With transition-state theory on rev-vdW-DF2//r2SCAN+rVV10 (no better than guessing on published processes), we obtain for the initial uptake of dimethylbis(methylcyclopentadienyl)hafnium with no inhibitor on bare W(110) surface versus an amorphous Si3N4 surface with 4.3 NH2 per nm² and 4.3 NH per nm² (precursor partial pressure 10 Pa) (remark: this method missed its lab check on sticking probabilities; first steps on ideal surfaces, not a film's selectivity; one patch of a glass that a learned potential made; the slab has a lower form; this approach missed its lab check on selectivity; uptake on W(110) may be too high) a log10(R_W(110)/R_Si3N4) for uptake at 150 °C of 10.5, a log10(R_W(110)/R_Si3N4) for uptake at 250 °C of 9.8 and a log10(R_W(110)/R_Si3N4) for uptake at 350 °C of 9.4.